Calculated properties

When orthorhombic Ga₂Al₃P₄As (space group Imm2) (biaxially strained by +2.4% in the (010) plane) is calculated with HSE06, the calculated min. direct gap is 2.118 eV.

When orthorhombic TiNb₂Sn (space group Ama2) is calculated with revTPSS, the electronic density of states near the Fermi level (within about 0.2 eV) is 1.497 states/eV per atom.